| formula | symmetry | case | functional | vacuum work function [eV] |
|---|---|---|---|---|
| Mg3PdGa2Al3 (10-10) surface | P-62m, no. 189 | film thickness 17.8 Å | HLE17 | 4.46 |
| SrGe2As2 | R-3m, no. 166 | 2D slab, thickness of 3 layers | DFT (LDA) | 4.13 |
| PaO2 | Fm-3m | (110) surface, 3.8 Å film | DFT (r2SCAN) | 2.29 |
| Ag5Al6 | C2/m | (100) surface, 9.3 Å film | DFT (r2SCAN) | 4.15 |